Simulation summary

When Ba3Mg6CuAg2In3 (Fmm2) is calculated with PET-OMAD-S (machine-learned potential), the Voigt–Reuss–Hill shear modulus is 9.19 GPa, the Young's modulus (Voigt–Reuss–Hill average) is 25.41 GPa, the Γ-point frequency of the computational cell's topmost phonon branch is 213.0 cm-1, the Voigt-Reuss-Hill Poisson ratio ν$_{VRH}$ is 0.382, the longitudinal sound velocity v$_{l}$ (polycrystalline) is 3.151 km s⁻¹ and the shear sound speed (polycrystalline) is 1.378 km s⁻¹.
We ran MACE-MPA-0 (machine-learned potential) on InGa$_{3}$Al$_{2}$P$_{6}$ (No. 5) and found that its Voigt–Reuss–Hill shear modulus is 41.32 GPa, its Young's modulus (Voigt–Reuss–Hill average) is 106.4 GPa, its Voigt-Reuss-Hill Poisson ratio ν$_{VRH}$ is 0.288, its empirical Vickers hardness estimate is 6.239 GPa, its longitudinal sound velocity v$_{l}$ (polycrystalline) is 6.220 km s⁻¹ and its shear sound speed (polycrystalline) is 3.397 km s⁻¹.